Relaxed structures from a DFT study of these cases:
- a 2-atom Mn cluster on monolayer 1T-PtSe2
- a single Mn adatom on monolayer 1T-PtSe2
- a 3-atom Mn cluster on monolayer 1T-PtSe2
- a 4-atom Mn cluster on monolayer 1T-PtSe2
- a 5-atom Mn cluster on monolayer 1T-PtSe2
- a 6-atom Mn cluster on monolayer 1T-PtSe2

They can include metastable forms and reference structures, such as a clean host or a free molecule. Learned potentials proposed many of the starting structures, and made any amorphous part.

A slab (Mn5Pt16Se32, net moment 5 μB), relaxed in r2SCAN+rVV10:
53
Lattice="14.7368 0 0 7.3684 12.7624 0 0 0 21.2" pbc="T T F"
Se 16.835 5.158 1.801
Se 3.691 2.118 1.917
Se 5.548 5.33 1.928
Se 12.888 11.828 1.93
Se 7.388 2.12 1.955
Se 11.063 2.14 2.013
Se 14.747 2.128 2.017
Se 9.137 5.267 1.962
Se 7.351 8.465 2.014
Se 11.031 8.516 2.013
Se 14.705 8.457 2.041
Se 18.403 8.501 2.007
Se 16.575 11.694 1.998
Se 20.272 11.692 2.016
Se 9.223 11.793 1.988
Se 12.917 5.367 2.053
Pt 5.523 3.196 3.249
Pt 14.862 6.308 3.233
Pt 7.368 0.04 3.307
Pt 11.054 -0.001 3.326
Pt 14.738 0.012 3.349
Pt 3.694 0.07 3.318
Pt 1.895 3.169 3.303
Pt 9.181 3.173 3.324
Pt 12.899 3.203 3.345
Pt 3.728 6.338 3.288
Pt 7.325 6.335 3.327
Pt 11.019 6.399 3.318
Pt 5.518 9.556 3.335
Pt 9.199 9.58 3.315
Pt 12.859 9.609 3.291
Pt 16.567 9.565 3.334
Se 5.541 1.103 4.635
Se 3.724 4.231 4.613
Se 7.337 4.216 4.643
Se 7.376 10.625 4.643
Se 18.417 10.637 4.649
Se 1.848 1.076 4.679
Se 9.215 1.056 4.664
Se 12.886 1.061 4.667
Se 11.005 4.247 4.7
Se 14.783 4.216 4.668
Se 5.514 7.43 4.669
Se 16.637 7.413 4.658
Se 14.719 10.682 4.663
Se 9.13 7.342 4.803
Se 11.039 10.74 4.768
Se 12.678 7.573 4.891
Mn 14.609 6.45 5.934
Mn 10.842 6.173 6.301
Mn 12.942 9.864 6.253
Mn 10.432 8.85 6.413
Mn 12.739 7.549 7.553

A slab (Mn5Pt16Se32, net moment 5 μB), relaxed in r2SCAN+rVV10:
53
Lattice="14.7368 0 0 7.3684 12.7624 0 0 0 21.2" pbc="T T F"
Se 11.294 1.979 1.816
Se 14.75 2.141 1.935
Se 7.358 8.665 1.921
Se 20.268 11.699 1.921
Se 3.617 2.084 1.971
Se 7.386 2.163 2.048
Se 5.513 5.313 2.009
Se 9.177 5.267 2.037
Se 12.88 5.306 2.004
Se 16.57 5.281 2.013
Se 11.044 8.513 1.998
Se 14.744 8.507 2.012
Se 18.429 8.615 1.977
Se 9.227 11.688 1.959
Se 12.904 11.714 2.02
Se 16.593 11.696 2.017
Pt 9.328 3.117 3.238
Pt 14.734 0.007 3.255
Pt 16.538 3.148 3.327
Pt 5.5 3.204 3.325
Pt 12.935 3.152 3.297
Pt 7.336 6.42 3.277
Pt 11.043 6.375 3.321
Pt 14.73 6.368 3.329
Pt 18.41 6.39 3.302
Pt 9.206 9.617 3.315
Pt 12.895 9.571 3.329
Pt 20.267 9.645 3.317
Pt 11.02 12.748 3.327
Pt 18.47 12.743 3.306
Pt 7.372 0.008 3.35
Pt 16.579 9.584 3.35
Se 1.809 1.03 4.646
Se 12.931 1.042 4.62
Se 12.888 7.442 4.646
Se 16.587 7.434 4.639
Se 7.375 10.677 4.638
Se 9.258 1.025 4.671
Se 5.475 1.055 4.711
Se 11.108 4.225 4.654
Se 14.728 4.246 4.666
Se 5.492 7.519 4.739
Se 9.199 7.489 4.655
Se 11.058 10.632 4.667
Se 14.728 10.63 4.672
Se 18.424 10.649 4.681
Se 3.617 4.154 4.81
Se 7.205 4.322 4.89
Mn 9.134 3.231 6.005
Mn 7.406 6.619 6.185
Mn 5.334 2.995 6.293
Mn 4.882 5.67 6.469
Mn 7.216 4.357 7.555

A slab (Mn5Pt16Se32, net moment 5 μB), relaxed in r2SCAN+rVV10:
53
Lattice="14.7368 0 0 7.3684 12.7624 0 0 0 21.2" pbc="T T F"
Se 11.301 8.351 1.812
Se 14.729 2.256 1.931
Se 12.9 5.311 1.919
Se 14.756 8.521 1.932
Se 3.681 2.124 2.001
Se 7.374 2.123 2.017
Se 11.061 2.229 1.984
Se 5.536 5.329 2.016
Se 9.225 5.317 2.019
Se 16.598 5.31 1.957
Se 18.343 8.459 1.96
Se 7.396 8.555 2.049
Se 9.184 11.648 2.041
Se 12.878 11.691 2.011
Se 16.561 11.66 2.013
Se 20.248 11.703 2.006
Pt 14.733 6.386 3.25
Pt 9.334 9.499 3.238
Pt 11.042 0.006 3.304
Pt 14.703 0.034 3.287
Pt 5.527 3.19 3.333
Pt 9.209 3.203 3.349
Pt 16.577 3.229 3.308
Pt 12.902 3.258 3.317
Pt 7.373 6.395 3.343
Pt 11.105 6.359 3.308
Pt 18.392 6.366 3.324
Pt 12.936 9.53 3.292
Pt 16.535 9.529 3.326
Pt 20.232 9.588 3.309
Pt 14.729 12.749 3.337
Pt 11.042 12.757 3.335
Se 9.222 1.053 4.64
Se 14.748 4.292 4.634
Se 12.936 7.423 4.616
Se 16.547 7.409 4.642
Se 1.825 1.109 4.663
Se 5.521 1.063 4.652
Se 3.685 4.25 4.664
Se 7.36 4.256 4.666
Se 11.058 4.264 4.678
Se 5.477 7.444 4.699
Se 9.258 7.407 4.669
Se 11.112 10.606 4.664
Se 14.725 10.623 4.669
Se 12.87 1.155 4.757
Se 18.343 10.537 4.797
Se 7.172 10.743 4.89
Mn 9.11 9.636 5.962
Mn 14.773 0.267 6.226
Mn 20.049 9.376 6.285
Mn 19.608 12.051 6.432
Mn 7.203 10.741 7.547

A slab (Mn5Pt16Se32, net moment 5 μB), relaxed in r2SCAN+rVV10:
53
Lattice="14.7368 0 0 7.3684 12.7624 0 0 0 21.2" pbc="T T F"
Se 13.309 11.44 1.395
Se 5.494 5.494 1.714
Se 14.912 8.351 1.747
Se 7.226 8.46 1.714
Se 16.774 11.617 1.746
Se 18.425 8.504 1.836
Se 7.269 2.147 1.889
Se 11.055 2.14 1.91
Se 9.218 5.317 1.876
Se 12.884 5.311 1.923
Se 10.981 8.587 1.902
Se 16.586 5.182 1.978
Se 20.367 11.774 1.969
Se 14.762 2.124 2.112
Se 3.714 1.94 2.238
Se 9.383 11.779 2.213
Pt 11.745 12.36 3.027
Pt 14.687 12.694 3.041
Pt 7.334 6.41 3.126
Pt 12.929 9.622 3.052
Pt 9.181 3.196 3.199
Pt 5.504 3.279 3.244
Pt 11.03 6.407 3.209
Pt 14.761 6.351 3.221
Pt 18.418 6.381 3.181
Pt 16.624 9.539 3.152
Pt 20.256 9.577 3.163
Pt 18.444 12.754 3.208
Pt 12.858 3.211 3.3
Pt 9.119 9.575 3.25
Pt 14.726 0.046 3.463
Pt 16.543 3.176 3.484
Se 14.732 10.627 4.434
Se 9.141 1.015 4.515
Se 10.992 4.286 4.546
Se 16.588 7.44 4.531
Se 5.516 7.459 4.458
Se 12.894 7.524 4.528
Se 18.422 10.628 4.523
Se 7.375 4.321 4.563
Se 9.166 7.434 4.568
Se 12.781 1.098 4.66
Se 3.727 4.31 4.69
Se 14.639 4.33 4.677
Se 7.309 10.574 4.67
Mn 3.942 1.575 4.793
Mn 9.784 11.755 4.756
Mn 6.719 1.736 4.89
Mn 11.092 9.3 4.904
Se 1.431 1.302 5.218
Mn 12.639 11.824 5.512
Se 5.346 1.213 6.789
Se 10.788 10.755 6.78

A slab (Mn5Pt16Se32, net moment 5 μB), relaxed in r2SCAN+rVV10:
53
Lattice="14.7368 0 0 7.3684 12.7624 0 0 0 21.2" pbc="T T F"
Se 8.907 5.142 1.771
Se 3.661 2.143 1.917
Se 7.373 2.151 1.926
Se 5.516 5.323 1.917
Se 16.647 5.278 1.918
Se 12.892 11.818 1.908
Se 11.047 2.136 2.006
Se 14.721 2.136 1.984
Se 7.391 8.517 1.994
Se 18.408 8.521 2.005
Se 9.217 11.685 1.987
Se 16.578 11.676 2.017
Se 20.245 11.702 1.985
Se 12.902 5.381 2.091
Se 11.112 8.491 2.095
Se 14.706 8.498 2.107
Pt 5.517 3.197 3.235
Pt 3.688 0.032 3.283
Pt 7.358 0.042 3.286
Pt 11.049 0.006 3.335
Pt 14.731 0 3.298
Pt 1.84 3.185 3.293
Pt 9.161 3.179 3.298
Pt 12.906 3.2 3.337
Pt 3.719 6.364 3.288
Pt 7.324 6.351 3.276
Pt 10.972 6.35 3.282
Pt 5.534 9.576 3.317
Pt 9.213 9.571 3.346
Pt 14.805 6.346 3.378
Pt 12.9 9.647 3.369
Pt 16.599 9.571 3.371
Se 1.835 1.067 4.628
Se 5.519 1.104 4.589
Se 12.904 1.059 4.643
Se 3.7 4.239 4.593
Se 7.322 4.242 4.606
Se 10.999 4.233 4.645
Se 5.529 7.447 4.649
Se 7.357 10.651 4.646
Se 9.197 1.069 4.659
Se 14.77 4.211 4.665
Se 9.135 7.424 4.652
Se 16.631 7.438 4.714
Se 18.454 10.644 4.671
Se 11.007 10.699 4.714
Se 14.772 10.689 4.758
Se 13.279 7.342 5.18
Mn 11.115 6.47 5.953
Mn 12.795 9.674 6.18
Mn 15.187 8.565 6.529
Mn 13.019 7.456 7.717
Mn 14.423 9.296 8.923

A slab (Mn5Pt16Se32, net moment 4.4 μB), relaxed in r2SCAN+rVV10:
53
Lattice="14.7368 0 0 7.3684 12.7624 0 0 0 21.2" pbc="T T F"
Se 16.846 5.165 1.778
Se 3.682 2.119 1.911
Se 7.398 2.11 1.948
Se 5.539 5.328 1.915
Se 12.893 11.799 1.944
Se 11.053 2.136 2.011
Se 14.735 2.137 2
Se 9.134 5.273 1.96
Se 7.351 8.469 2.017
Se 11.037 8.509 2.048
Se 18.414 8.505 2.003
Se 16.572 11.695 2.008
Se 20.268 11.695 2.011
Se 9.228 11.76 1.994
Se 12.909 5.367 2.06
Se 14.703 8.47 2.056
Pt 5.527 3.192 3.235
Pt 14.853 6.315 3.234
Pt 7.363 0.033 3.315
Pt 11.053 0 3.33
Pt 14.739 0.013 3.333
Pt 3.693 0.07 3.305
Pt 1.895 3.175 3.278
Pt 9.179 3.176 3.32
Pt 12.902 3.199 3.344
Pt 3.725 6.345 3.278
Pt 7.318 6.336 3.317
Pt 11.004 6.384 3.337
Pt 5.519 9.562 3.335
Pt 9.201 9.58 3.344
Pt 12.868 9.611 3.322
Pt 16.575 9.562 3.341
Se 5.535 1.111 4.625
Se 3.718 4.235 4.597
Se 7.331 4.216 4.631
Se 14.802 4.222 4.649
Se 16.64 7.405 4.649
Se 7.369 10.638 4.646
Se 1.844 1.084 4.659
Se 9.211 1.06 4.665
Se 12.892 1.062 4.657
Se 11.009 4.23 4.698
Se 5.511 7.432 4.664
Se 18.421 10.637 4.653
Se 14.732 10.687 4.689
Se 9.114 7.346 4.822
Se 11.064 10.754 4.78
Se 12.681 7.563 4.913
Mn 14.629 6.443 5.958
Mn 10.835 6.175 6.303
Mn 12.949 9.859 6.277
Mn 10.456 8.85 6.443
Mn 12.741 7.54 7.575

A slab (Mn5Pt16Se32, net moment 6 μB), relaxed in r2SCAN+rVV10:
53
Lattice="14.7368 0 0 7.3684 12.7624 0 0 0 21.2" pbc="T T F"
Se 11.313 8.358 1.789
Se 14.729 2.235 1.941
Se 12.888 5.315 1.907
Se 16.602 5.304 1.939
Se 14.736 8.515 1.907
Se 18.323 8.461 1.941
Se 3.673 2.127 2.004
Se 7.369 2.127 2
Se 11.068 2.145 2.007
Se 5.52 5.327 2.004
Se 9.211 5.329 1.999
Se 12.885 11.693 1.999
Se 16.571 11.677 2.008
Se 7.38 8.558 2.069
Se 9.173 11.664 2.069
Se 20.273 11.693 2.073
Pt 14.733 6.384 3.23
Pt 9.322 9.507 3.248
Pt 14.724 0.04 3.346
Pt 5.523 3.192 3.324
Pt 9.212 3.2 3.324
Pt 16.569 3.228 3.309
Pt 12.899 3.254 3.301
Pt 7.374 6.387 3.339
Pt 11.104 6.364 3.282
Pt 18.384 6.37 3.31
Pt 12.936 9.536 3.282
Pt 16.526 9.537 3.302
Pt 20.222 9.564 3.347
Pt 11.05 12.755 3.34
Pt 14.73 12.756 3.325
Pt 11.049 0.002 3.359
Se 5.529 1.067 4.647
Se 9.201 1.07 4.648
Se 7.368 4.25 4.646
Se 14.737 4.302 4.617
Se 12.929 7.425 4.6
Se 16.538 7.42 4.617
Se 1.856 1.128 4.697
Se 3.682 4.255 4.658
Se 11.051 4.269 4.657
Se 5.477 7.401 4.697
Se 9.279 7.408 4.653
Se 11.118 10.594 4.653
Se 14.723 10.629 4.658
Se 12.893 1.173 4.8
Se 18.326 10.583 4.801
Se 7.222 10.721 4.958
Mn 9.164 9.598 6.02
Mn 14.814 0.263 6.253
Mn 20.076 9.375 6.252
Mn 19.661 12.047 6.467
Mn 7.224 10.72 7.566

A slab (Mn5Pt16Se32, net moment 3 μB), relaxed in r2SCAN+rVV10:
53
Lattice="14.7368 0 0 7.3684 12.7624 0 0 0 21.2" pbc="T T F"
Se 13.269 11.478 1.377
Se 15.023 8.316 1.635
Se 7.193 8.419 1.717
Se 5.508 5.404 1.776
Se 10.93 8.523 1.815
Se 18.483 8.529 1.838
Se 16.714 11.664 1.777
Se 11.028 2.128 1.932
Se 9.175 5.252 1.875
Se 12.892 5.278 1.878
Se 7.237 2.116 1.955
Se 16.58 5.21 1.956
Se 20.406 11.771 2.009
Se 14.759 2.115 2.124
Se 3.667 2.041 2.23
Se 9.407 11.781 2.261
Pt 12.975 9.504 2.836
Pt 11.011 6.366 3.148
Pt 16.637 9.542 3.125
Pt 11.751 12.31 3.135
Pt 14.641 12.649 3.088
Pt 9.158 3.162 3.248
Pt 7.342 6.394 3.152
Pt 14.754 6.368 3.172
Pt 18.427 6.397 3.166
Pt 5.554 9.583 3.205
Pt 18.442 12.746 3.221
Pt 12.849 3.203 3.297
Pt 5.483 3.303 3.296
Pt 9.204 9.548 3.302
Pt 14.75 0.044 3.507
Pt 16.515 3.242 3.476
Se 12.836 7.524 4.414
Se 14.667 10.523 4.37
Se 10.986 4.278 4.542
Se 9.183 7.403 4.511
Se 5.522 7.457 4.482
Se 16.584 7.454 4.492
Se 18.425 10.627 4.537
Se 9.142 0.965 4.577
Se 7.373 4.317 4.632
Se 12.781 1.095 4.674
Mn 3.888 1.611 4.69
Se 3.692 4.376 4.695
Se 14.607 4.37 4.662
Mn 11.357 9.729 4.722
Se 7.377 10.558 4.716
Mn 6.781 1.773 4.905
Mn 9.791 11.852 4.869
Se 1.405 1.371 5.242
Mn 12.758 12.113 5.564
Se 5.296 1.502 6.756
Se 10.992 10.856 6.8

A slab (Mn5Pt16Se32, net moment 5 μB), relaxed in r2SCAN+rVV10:
53
Lattice="14.7368 0 0 7.3684 12.7624 0 0 0 21.2" pbc="T T F"
Se 7.641 8.323 1.761
Se 12.913 5.351 1.92
Se 11.138 8.468 1.883
Se 14.733 8.497 1.942
Se 3.684 2.139 1.99
Se 7.359 2.124 2.016
Se 11.079 2.092 2.031
Se 14.732 2.096 2.014
Se 5.52 5.333 2.011
Se 9.207 5.311 1.958
Se 16.605 5.329 1.996
Se 9.172 11.716 1.973
Se 12.899 11.711 1.989
Se 18.438 8.57 2.075
Se 16.58 11.738 2.061
Se 20.202 11.663 2.12
Pt 9.266 9.53 3.217
Pt 3.668 0 3.302
Pt 5.518 3.204 3.334
Pt 9.218 3.209 3.316
Pt 12.904 3.212 3.31
Pt 16.579 3.196 3.317
Pt 7.411 6.365 3.303
Pt 11.068 6.38 3.251
Pt 14.738 6.384 3.285
Pt 18.411 6.402 3.346
Pt 5.655 9.5 3.256
Pt 12.887 9.56 3.282
Pt 16.53 9.576 3.348
Pt 7.339 0.019 3.361
Pt 11.011 0.017 3.444
Pt 7.365 12.753 3.365
Se 1.854 1.072 4.645
Se 11.059 4.284 4.615
Se 14.735 4.275 4.628
Se 9.258 7.438 4.584
Se 12.888 7.437 4.595
Se 11.042 10.618 4.601
Se 5.485 1.071 4.659
Se 3.674 4.262 4.653
Se 7.374 4.256 4.662
Se 5.571 7.412 4.674
Se 16.55 7.445 4.652
Se 7.457 10.602 4.657
Se 14.68 10.648 4.707
Se 12.928 1.028 4.776
Se 9.143 1.106 4.752
Se 17.988 10.817 4.992
Mn 20.07 9.721 5.83
Mn 16.245 11.962 6.553
Mn 19.436 12.273 6.613
Mn 20.603 10.449 8.34
Mn 17.991 11.342 8.49

A slab (Mn5Pt16Se32, net moment 3 μB), relaxed in r2SCAN+rVV10:
53
Lattice="14.7368 0 0 7.3684 12.7624 0 0 0 21.2" pbc="T T F"
Se 11.385 8.292 1.648
Se 13.119 11.591 1.749
Se 14.873 8.435 1.795
Se 12.907 5.266 1.945
Se 16.648 5.307 1.919
Se 7.339 2.143 2.01
Se 11.04 2.126 2.046
Se 5.569 5.307 2.05
Se 9.191 5.338 1.999
Se 18.502 8.49 1.963
Se 16.627 11.721 1.967
Se 3.621 2.138 2.065
Se 14.735 2.076 2.126
Se 7.302 8.599 2.105
Se 9.069 11.766 2.104
Se 20.244 11.685 2.156
Pt 13.054 9.482 3.082
Pt 9.293 9.551 3.123
Pt 11.111 6.376 3.247
Pt 14.785 6.359 3.208
Pt 16.613 9.549 3.224
Pt 11.068 12.74 3.214
Pt 9.184 3.211 3.338
Pt 3.711 6.374 3.314
Pt 14.751 12.728 3.264
Pt 10.997 0.002 3.4
Pt 5.503 3.196 3.366
Pt 12.879 3.225 3.366
Pt 16.557 3.221 3.391
Pt 7.361 6.415 3.363
Pt 14.653 0.021 3.549
Pt 20.185 9.58 3.463
Se 11.239 10.524 4.398
Se 12.967 7.437 4.518
Se 14.767 10.582 4.535
Se 5.525 0.988 4.617
Se 16.578 7.443 4.563
Se 9.29 7.507 4.571
Se 9.135 1.085 4.676
Se 3.669 4.281 4.686
Se 7.365 4.269 4.678
Se 11.02 4.302 4.663
Se 14.712 4.33 4.662
Se 5.507 7.42 4.72
Se 18.29 10.634 4.717
Se 12.728 1.177 4.814
Se 1.663 1.198 5.016
Se 6.93 10.813 5.236
Mn 9.161 9.917 5.687
Mn 10.956 12.463 6.005
Mn 14.355 0.24 6.488
Mn 2.011 1.215 7.495
Mn 8.747 11.495 7.771

A slab (Mn5Pt16Se32, net moment 5 μB), relaxed in r2SCAN+rVV10:
53
Lattice="14.7368 0 0 7.3684 12.7624 0 0 0 21.2" pbc="T T F"
Se 11.03 2.336 1.802
Se 12.934 5.37 1.819
Se 7.539 8.383 1.775
Se 11.142 8.514 1.804
Se 3.711 2.145 1.915
Se 14.737 2.139 1.896
Se 9.195 5.32 1.9
Se 9.233 11.7 1.871
Se 7.393 2.109 1.991
Se 5.518 5.348 1.987
Se 16.626 5.357 1.96
Se 14.863 8.582 2.018
Se 12.951 11.717 1.956
Se 20.17 11.656 2.157
Se 18.376 8.629 2.336
Se 16.668 11.596 2.345
Pt 0.04 0.036 3.248
Pt 3.697 0.007 3.227
Pt 1.853 3.2 3.233
Pt 12.908 3.262 3.19
Pt 11.084 6.402 3.152
Pt 14.746 6.385 3.24
Pt 9.288 9.546 3.153
Pt 12.909 9.578 3.242
Pt 5.533 3.196 3.283
Pt 9.22 3.261 3.272
Pt 7.424 6.366 3.267
Pt 18.407 6.364 3.391
Pt 5.63 9.535 3.435
Pt 14.718 12.758 3.388
Pt 11.072 0.11 3.454
Pt 16.485 9.508 3.714
Se 1.874 1.081 4.546
Se 11.091 4.323 4.532
Se 12.885 7.438 4.53
Se 9.283 7.456 4.517
Se 11.056 10.632 4.536
Se 5.474 1.086 4.613
Se 12.982 1.196 4.64
Se 3.679 4.195 4.617
Se 7.365 4.261 4.641
Se 14.74 4.263 4.552
Se 7.543 10.652 4.582
Se 9.146 1.184 4.686
Se 5.585 7.343 4.688
Se 16.502 7.244 4.774
Se 14.537 10.666 4.775
Mn 19.562 11.295 5.114
Se 17.576 10.102 5.981
Mn 19.898 9.148 6.329
Mn 17.746 12.618 6.349
Mn 12.94 0.173 7.007
Mn 7.114 10.761 7.134

A slab (Mn5Pt16Se32, net moment 2.5 μB), relaxed in PBEsol:
53
Lattice="14.8016 0 0 7.4008 12.8186 0 0 0 21.2933" pbc="T T F"
Se 12.972 5.292 1.944
Se 11.057 8.572 1.944
Se 14.854 8.553 1.944
Se 7.416 2.127 2.033
Se 3.7 2.154 2.002
Se 5.535 5.333 2.002
Se 9.094 5.264 1.973
Se 16.794 5.26 1.953
Se 12.94 11.925 1.974
Se 11.087 2.131 2.095
Se 14.815 2.127 2.092
Se 7.377 8.521 2.101
Se 18.516 8.537 2.092
Se 20.358 11.748 2.122
Se 9.261 11.783 2.101
Se 16.649 11.766 2.094
Pt 11.068 6.385 3.15
Pt 14.851 6.38 3.16
Pt 12.956 9.655 3.15
Pt 5.547 3.207 3.305
Pt 0.006 0.006 3.412
Pt 7.384 0.035 3.372
Pt 11.096 0.002 3.401
Pt 3.706 0.072 3.356
Pt 1.888 3.2 3.35
Pt 9.213 3.202 3.37
Pt 12.956 3.213 3.365
Pt 3.724 6.378 3.352
Pt 7.341 6.368 3.356
Pt 5.548 9.606 3.409
Pt 9.269 9.604 3.371
Pt 16.647 9.607 3.364
Se 12.948 7.479 4.536
Se 3.723 4.259 4.643
Se 11.088 4.335 4.642
Se 14.742 10.662 4.643
Se 1.861 1.089 4.692
Se 5.553 1.116 4.658
Se 9.242 1.074 4.696
Se 12.946 1.087 4.69
Se 7.361 4.247 4.658
Se 14.817 4.331 4.651
Se 9.282 7.374 4.696
Se 16.608 7.436 4.652
Se 5.539 7.459 4.691
Se 7.428 10.665 4.689
Se 11.207 10.708 4.696
Se 18.483 10.677 4.69
Mn 11.192 6.406 5.955
Mn 14.661 6.49 5.956
Mn 13 9.539 5.956
Mn 10.624 8.821 6.316
Mn 12.842 7.54 7.284

A slab (Mn5Pt16Se32, net moment 3.1 μB), relaxed in rev-vdW-DF2:
53
Lattice="14.8747 0 0 7.4374 12.8819 0 0 0 21.3984" pbc="T T F"
Se 16.886 5.281 1.919
Se 7.45 2.14 2.002
Se 3.719 2.167 1.969
Se 9.147 5.301 1.959
Se 13.03 5.339 1.974
Se 5.56 5.357 1.97
Se 11.139 8.598 1.976
Se 14.908 8.59 1.973
Se 12.998 11.97 1.959
Se 11.144 2.142 2.072
Se 14.883 2.141 2.063
Se 7.414 8.562 2.066
Se 18.6 8.582 2.063
Se 9.306 11.842 2.067
Se 16.732 11.822 2.073
Se 20.452 11.811 2.085
Pt 11.116 6.412 3.22
Pt 14.939 6.404 3.207
Pt 13.021 9.71 3.221
Pt 5.575 3.222 3.311
Pt 7.419 0.036 3.372
Pt 11.152 0.003 3.413
Pt 14.877 0.007 3.409
Pt 3.723 0.071 3.359
Pt 1.9 3.213 3.35
Pt 9.257 3.218 3.372
Pt 13.019 3.225 3.382
Pt 3.746 6.409 3.353
Pt 7.377 6.402 3.359
Pt 9.307 9.655 3.369
Pt 16.732 9.655 3.384
Pt 20.448 9.656 3.404
Se 1.868 1.092 4.722
Se 5.579 1.119 4.691
Se 9.283 1.081 4.732
Se 13.014 1.088 4.732
Se 3.742 4.279 4.675
Se 7.398 4.27 4.69
Se 11.131 4.325 4.713
Se 14.906 4.324 4.703
Se 5.567 7.5 4.722
Se 13.026 7.509 4.668
Se 16.723 7.472 4.705
Se 7.458 10.721 4.715
Se 14.835 10.742 4.713
Se 18.582 10.729 4.73
Se 9.309 7.449 4.766
Se 11.219 10.757 4.766
Mn 11.217 6.419 6.076
Mn 14.797 6.484 6.064
Mn 13.065 9.622 6.079
Mn 10.677 8.864 6.515
Mn 12.936 7.56 7.439

A slab (Mn6Pt16Se32, net moment 8 μB), relaxed in r2SCAN+rVV10:
54
Lattice="14.7368 0 0 7.3684 12.7624 0 0 0 21.2" pbc="T T F"
Se 16.447 4.519 1.068
Pt 17.788 6.408 1.619
Pt 15.087 6.415 1.703
Se 5.332 5.344 1.753
Se 3.645 2.044 1.865
Se 14.614 2.015 1.914
Se 10.988 2.145 1.948
Se 7.311 2.174 1.92
Se 12.824 5.307 1.88
Se 18.399 8.735 1.927
Se 9.174 11.786 1.925
Se 12.87 11.795 1.895
Se 9.117 5.375 2.019
Se 14.723 8.762 1.989
Se 20.224 11.632 2.026
Se 16.54 11.698 1.993
Se 7.403 8.541 2.079
Se 11.046 8.448 2.208
Pt 1.766 3.04 3.144
Pt 5.41 3.227 3.178
Pt 3.672 0.012 3.271
Pt 7.321 0.028 3.275
Pt 11.021 0.011 3.3
Pt 9.117 3.199 3.286
Pt 12.869 3.175 3.263
Pt 7.288 6.389 3.286
Pt 22.071 12.73 3.328
Pt 5.567 9.573 3.44
Pt 9.205 9.602 3.388
Pt 12.873 9.592 3.433
Pt 16.6 9.634 3.402
Pt 11.01 6.367 3.501
Mn 16.391 5.699 3.819
Mn 4.227 6.577 3.924
Mn 13.682 6.701 3.98
Se 1.821 1.045 4.637
Se 5.49 1.133 4.571
Se 9.159 1.074 4.602
Se 12.853 1.069 4.625
Se 7.234 4.256 4.559
Se 14.729 4.04 4.696
Se 3.568 4.103 4.657
Se 11.002 4.128 4.652
Se 7.399 10.678 4.721
Se 14.714 10.707 4.692
Se 18.444 10.698 4.705
Mn 8.982 7.474 4.773
Se 11.007 10.691 4.753
Se 16.898 7.725 5.036
Se 6.076 7.677 5.079
Mn 11.783 8.404 5.458
Mn 11.325 5.98 6.246
Se 13.544 6.974 6.425
Se 9.895 7.816 6.995

A slab (Mn6Pt16Se32, net moment 10 μB), relaxed in r2SCAN+rVV10:
54
Lattice="14.7368 0 0 7.3684 12.7624 0 0 0 21.2" pbc="T T F"
Se 11.255 8.314 1.832
Se 16.486 11.618 1.837
Se 7.38 2.151 1.945
Se 16.599 5.429 1.891
Se 18.293 8.408 1.851
Se 14.738 8.502 1.863
Se 12.93 11.635 1.869
Se 3.637 2.141 2.008
Se 11.105 2.18 2.04
Se 9.218 5.348 2.039
Se 12.869 5.31 2.002
Se 5.544 5.36 2.004
Se 14.746 2.114 2.126
Se 7.389 8.577 2.057
Se 9.131 11.703 2.117
Se 20.339 11.777 2.08
Pt 12.931 9.52 3.236
Pt 16.532 9.531 3.219
Pt 14.732 12.746 3.22
Pt 11.025 0.025 3.258
Pt 5.53 3.205 3.286
Pt 9.205 3.204 3.324
Pt 16.587 3.242 3.343
Pt 14.741 6.404 3.251
Pt 18.395 6.385 3.303
Pt 9.317 9.537 3.271
Pt 20.202 9.587 3.262
Pt 11.098 12.746 3.257
Pt 12.902 3.207 3.424
Pt 7.369 6.417 3.352
Pt 11.085 6.36 3.368
Pt 14.718 0.042 3.537
Se 9.175 1.037 4.568
Se 5.56 1.057 4.564
Se 3.699 4.272 4.64
Se 7.355 4.257 4.639
Se 12.943 7.449 4.626
Se 16.552 7.454 4.598
Se 11.159 10.62 4.628
Se 14.735 10.634 4.568
Se 18.298 10.647 4.575
Se 11.026 4.248 4.721
Se 9.255 7.44 4.704
Se 5.468 7.467 4.665
Se 14.767 4.298 4.757
Se 2.026 0.916 4.937
Se 12.737 1.023 4.972
Se 7.212 10.754 4.994
Mn 14.823 2.062 5.939
Mn 9.245 9.659 6.039
Mn 19.977 9.581 6.164
Mn 8.754 12.27 6.9
Mn 20.93 12.348 6.87
Mn 7.233 10.146 7.853

A slab (Mn6Pt16Se32, net moment 8.9 μB), relaxed in r2SCAN+rVV10:
54
Lattice="14.7368 0 0 7.3684 12.7624 0 0 0 21.2" pbc="T T F"
Se 16.495 11.629 1.839
Se 7.378 2.152 1.946
Se 16.586 5.446 1.885
Se 11.211 8.367 1.853
Se 18.313 8.424 1.858
Se 14.734 8.484 1.865
Se 12.923 11.651 1.878
Se 3.635 2.145 2.019
Se 11.111 2.173 2.04
Se 12.881 5.285 2.01
Se 5.537 5.357 2.008
Se 9.216 5.352 2.024
Se 7.38 8.559 2.048
Se 14.748 2.125 2.138
Se 9.13 11.724 2.109
Se 20.34 11.764 2.078
Pt 12.933 9.53 3.229
Pt 16.532 9.533 3.211
Pt 14.734 12.75 3.222
Pt 11.021 0.018 3.255
Pt 5.529 3.205 3.291
Pt 9.208 3.208 3.312
Pt 16.591 3.244 3.348
Pt 11.087 6.369 3.346
Pt 14.737 6.404 3.264
Pt 18.389 6.388 3.299
Pt 9.286 9.548 3.283
Pt 20.206 9.578 3.263
Pt 11.088 12.756 3.275
Pt 12.903 3.21 3.438
Pt 7.366 6.41 3.353
Pt 14.735 0.019 3.539
Se 9.176 1.046 4.566
Se 5.563 1.058 4.574
Se 3.699 4.276 4.64
Se 7.362 4.253 4.636
Se 12.931 7.454 4.623
Se 16.554 7.464 4.602
Se 11.147 10.62 4.627
Se 14.736 10.634 4.563
Se 18.306 10.644 4.577
Se 11.019 4.261 4.711
Se 9.261 7.447 4.691
Se 5.465 7.457 4.673
Se 14.778 4.304 4.758
Se 12.756 0.999 4.928
Se 2.031 0.897 4.97
Se 7.252 10.678 4.962
Mn 14.819 2.067 5.945
Mn 9.265 9.639 6.093
Mn 19.995 9.577 6.158
Mn 20.913 12.314 6.819
Mn 8.764 12.25 6.893
Mn 7.221 10.127 7.833
